Simulation summary

the second transition state in the aqueous cleavage of the In-O bond of In(OH)2(H2O)-OZn(OH)(H2O)2 (a cluster model of an oxide of In, Ga, Zn or Sn, such as IGZO or ITO) by F⁻, 3 further explicit waters, etchant at 1 mol/L, a path on which the metal first binds the new group; at this point: In-O breaks | B3LYP-D4/C-PCM | internuclear distance of the scissile In–O bond to the leaving group 3.111 Å | imaginary frequency magnitude 101 cm^-1
first transition state in the aqueous cleavage of the In-O bond of In(OH)2(H2O)-OZn(OH)(H2O)2 (a cluster model of an oxide of In, Ga, Zn or Sn, such as IGZO or ITO) by F⁻, 3 further explicit waters, etchant at 1 mol/L, a path on which the metal first binds the new group; at this point: In-F forms | B3LYP-D4/C-PCM | internuclear distance of the scissile In–O bond to the leaving group 2.125 Å | imaginary frequency magnitude 68 cm^-1 | bond-forming In–F distance 3.033 Å | forming bond–leaving group bond angle 76 deg